Simulation summary

- decomposition of SiH3N(CH3)2* to N(CH3)2* + SiH3* on t-MoSi2(112) with Si termination and a precoverage of 8.1 Cl/nm², cell cross-section 1.24 nm^2: optB88-vdW//rev-vdW-DF2 (remark: the same calculation in rev-vdW-DF2 missed its lab check on clean surfaces' barriers; the layer has a lower arrangement that the search missed; the surface itself rearranges; the layer rearranges into a higher form than its reference, and a lower one may exist; may include a further rebuilding of the surface; it binds differently on the clean surface) energy of the transition state less that on the clean surface, both relative to the gas 3.55 eV
- the reaction Si2H6* → SiH3SiH2* + H* on Si-terminated PtSi(011) (axes b < a < c) precovered with 6.3 Cl per nm², 1.58 nm² cell: rev-vdW-DF2 (remark: this method missed its lab check on clean surfaces' barriers; the clean surface was searched harder than the layer; it binds differently on the clean surface) energy of the transition state less that on the clean surface, both relative to the gas 0.32 eV